First-principles data

| compound | space group | functional | result |
|---|---|---|---|
| Mo2SiP | Imm2 | r2SCAN | color coordinate L* 74; CIELAB red-green coordinate a* 1; CIELAB yellow-blue coordinate b* -5; chroma in the CIE L*a*b* colour space 5 |
| Li3Y2AcS6 | C2/m | r2SCAN | formation energy per atom -2.1 eV per atom |